DFT results

PET-OMat-S (machine-learned potential) gives the (100) face of MgPbS2 (C2/m) (22.5 Å film) a surface energy of 0.1 J/m².

r2SCAN+D3(BJ) predicts that the (001) face of orthorhombic InO3Y (8.2 Å film) has a surface energy of 1.7 J/m².